Q: What does PBE0-D3(BJ)//ωB97X-D3(BJ) give for the gas-phase electron-impact dissociative ionization SnCl2(AsH3) + e⁻ → AsH3⁺ + SnCl2 + 2e⁻ (remark: not checked against measurements)?
A: The E_th (thermochemical, 0 K) is 10.09 eV.

Task: estimate the HSE06 result for the chlorine-on-oxygen substitutional defect in amorphous indium-gallium-zinc oxide (In:Ga:Zn molar ratio of 3:1:1) (at an O site originally bonded to Zn at 1.96 Å, Zn at 2.06 Å, In at 2.08 Å, Zn at 2.14 Å, Fermi level at the conduction band minimum, against ½Cl2 and ½O2) (remark: a learned potential made the glass; not checked against measurements; one site in one model; the ion has left its site, so it's more like an interstitial near a neutral vacancy).
Answer: E_f (q = -1) 2.74 eV

Q: What does r2SCAN+rVV10 give for an N dangling bond (backed by three Ga) near the interface of Si3N4 on the polar faces of GaN (0.8 Å into the GaN from interface 2, the N face, (000-1), of GaN against Si3N4, total charge 0, reaction: N• + H2 → N-H + H) (remark: one path at one site in one model; the released atom ends up bonded, not free; the start is hardly a minimum; the reactants have a lower arrangement; not checked against measurements)?
A: The forward energy barrier is 0.00 eV.

Q: What does HSE06 + one-dimensional multiphonon theory give for the (H_i–B_Si) defect complex in beta-silicon nitride (P63/m, no. 176) (net spin 0 μB at charge 0 and 1 μB at charge -1, in a metastable form at charge 0) (remark: a lower electronic state was found; one charge is never the lowest (negative U); the carrier changes its orbital on the way; one vibration describes it poorly; from an extrapolated curve; such values missed their lab check badly, and real capture can be far faster)?
A: The σ_n (direct multiphonon, 300 K, q = 0) is 1.9e-20 cm², the σ_n (direct multiphonon, 150 K, q = 0) is 2.4e-20 cm², the σ_n (direct multiphonon, 450 K, q = 0) is 2.7e-20 cm², the electron capture coefficient C_n at room temperature by direct multiphonon capture, initial charge state 0 is 2.6e-13 cm³/s and the activation energy of the electron capture cross-section near 300 K, charge state 0 is 0.00 eV.